Simulation summary

Crystal	Functional	CO coverage [ML]
layer of Rh₃Ag on the (111) face of rhodium (strain +2%, temperature 200 °C)	RPBE energies in a Boltzmann average over cells with 0 to 3 CO	0.50
Au3Pd/Re/Os(0001), 0 °C	RPBE energies in a Boltzmann average over cells with 0 to 3 CO	0.026
Pt/Ir(111), 150 °C	RPBE energies in a Boltzmann average over cells with 0 to 3 CO	0.089